Computed values

Q: What does MACE-MPA-0 (machine-learned potential) give for TiNbWN3 (Pm)?
A: The VRH shear modulus G is 146.8 GPa, the Young's modulus (Voigt–Reuss–Hill average) is 386.0 GPa, the Poisson's ratio from the Hill-averaged bulk and shear moduli is 0.315, the longitudinal sound velocity v_l (polycrystalline) is 7.370 km s⁻¹, the speed of sound (shear waves, polycrystal) is 3.832 km s⁻¹ and the elastic Debye temperature θ_D is 589.7 K.

Task: estimate the PET-OMat-S (machine-learned potential) result for ordered HgS₀.₆Te₀.₄ (#119).
Answer: VRH shear modulus G 14.33 GPa, Young's modulus (Voigt–Reuss–Hill average) 38.61 GPa, elastic modulus C11 68.53 GPa, elastic modulus C12 23.20 GPa, elastic modulus C13 36.68 GPa and elastic modulus C33 49.54 GPa

Q: What does MEAM (force field) give for MnFe2Co8Ni (Cmm2)?
A: The VRH shear modulus G is 79.09 GPa and the Young's modulus (Voigt–Reuss–Hill average) is 209.4 GPa.

Q: What does EAM (force field) give for Fe3Co2Ni (P-3m1)?
A: The VRH shear modulus G is 59.23 GPa, the Young's modulus (Voigt–Reuss–Hill average) is 158.9 GPa, the elastic modulus C11 is 294.2 GPa, the elastic modulus C12 is 120.9 GPa, the elastic modulus C13 is 86.88 GPa and the elastic modulus C33 is 330.0 GPa.